DFT (r2SCAN) gives NaNi2Al9 (P6/mmm) a mean atomic volume of 17.2 Å³/atom.
r²SCANh predicts that Ag2CdZn3Ga2S8 (P1, #1) has an optical permittivity ε_opt of 5.42, a lowest zone-centre optical mode frequency of 43 1/cm and a highest phonon frequency at Γ with the non-analytical term correction of 387 1/cm.
r²SCANh predicts that ZnNiSi2O6 (C2/c, #15) has a theoretical smallest valence-to-conduction band separation at the same k-point of 4.84 eV, a density of 4.30 g/cm^3 and an E_compound − E_competing phases of 14 meV/atom.
DFT (PBEsol) gives NaPt3B (sodium platinum boride) (P6/mmm, #191) a density of 14.09 g/cm^3, an E_compound − E_competing phases of -67 meV/atom and a density of states at the Fermi level of 0.29 per eV per atom.
r²SCAN+U+rVV10 predicts that PtVO4 (platinum vanadium oxide) (I41md, #109) has a highest magnetic moment on any atom of 0.87 Bohr magnetons, a J_s of 0.00 T and a min(E_non-FM) − E_FM of -4 meV per magnetic atom.
hybrid DFT (HSE06) predicts that double perovskite La2MgSnO6 has a theoretical band-gap energy of 5.77 eV.
hybrid DFT (HSE06) predicts that AgMg2InSe4 (silver magnesium indium selenide) (Cm, #8) has a theoretical smallest valence-to-conduction band separation at the same k-point of 1.16 eV and a bandgap calculated with spin–orbit coupling (SOC) of 1.14 eV.
DFT (r2SCAN) gives AgPSe (Pnma, #62) a formation enthalpy of -0.08 eV/atom.
DFT (r2SCAN) predicts that a neutral vacant In site (VIn) in Ti2InN MAX phase (In-rich) has a defect formation energy of 1.72 eV.
hybrid DFT (HSE06) gives HgCd4Se5 (P3m1) a theoretical smallest valence-to-conduction band separation at the same k-point of 0.94 eV and a bandgap calculated with spin–orbit coupling (SOC) of 0.82 eV.
DFT (r2SCAN) gives interstitial Zn in Ta3Ga2N (P4132) an insertion voltage V_ins (one Zn atom added) of -2.64 V, a relaxation volume of one Zn interstitial of 20.1 Å³ and a change in total magnetic moment of the cell on adding one Zn atom of 0.00 Bohr magnetons.
DFT (r2SCAN) predicts that intermetallic Ta8Mo (I4/mmm, #139) has a mean atomic volume of 17.7 Å³/atom.
DFT (r2SCAN) gives a neutral vacant O site (VO) in YRu2O6 (yttrium ruthenium oxide) (P-31m, #162) a net magnetic moment of the vacancy supercell relative to the pristine supercell of 0.04 Bohr magnetons.
RPA, on RPBE's structures gives the (001) face of Ni7SnP2 (nickel tin phosphide) (I4/mmm, #139) (sites: 1) an adsorption energy ΔE_ads of C at the random-phase approximation (RPA) level of 1.40 eV, an adsorption energy ΔE_ads of O at the random-phase approximation (RPA) level of -0.02 eV and a RPA adsorption energy of C relative to that of O of 1.43 eV.
DFT (r2SCAN) gives Nd3Te2 (neodymium telluride) (Pnma, #62) a mean atomic volume of 31.9 Å³/atom.
hybrid DFT (HSE06) predicts that EuMoO4 (europium molybdenum oxide) (I41/a, #88) has a theoretical smallest valence-to-conduction band separation at the same k-point of 1.55 eV, a density of 5.88 g/cm^3 and an E_compound − E_competing phases of -94 meV/atom.
the study of a defect (r²SCAN, against HSE06's band edges) gives Li at the Be position (LiBe) in Be2SnGeAs4 (I-4, #82) a mid-gap defect formation energy in the most favourable chemical-potential limit of 0.39 eV.
r²SCAN+rVV10 predicts that Mg3Hg2Se5 (magnesium mercury selenide) (C2, #5) has a K_0 of 51 GPa.
DFT (r2SCAN) predicts that CaSc2S4 (calcium scandium sulfide) (Pnma, #62) has a magnetization M of 0.00 μB per atom.
DFT (r2SCAN) predicts that intermetallic Fe6Co (R-3m, #166) has a shear modulus of elasticity of 67 GPa and a Young's modulus of 180 GPa.
r²SCAN+rVV10 gives the (100) surface of ZnBeGe2N4 (Pc) (remark: from the mean of two faces 0.6 eV apart) an ionization potential (semilocal DFT) of 6.29 eV and a CBM depth below vacuum (semi-local functional) of 3.27 eV.
DFT (r2SCAN) predicts that In3GaN4 (indium gallium nitride) (P63mc, #186) has a K_0 of 152 GPa.
DFT (r2SCAN) gives the (112) face of intermetallic RuIr3 (I4/mmm, #139) an electron work function of 5.40 eV.
DFT (r2SCAN) gives the (101) face of intermetallic Co4Ir (I4/m, #87) an electron work function of 4.51 eV.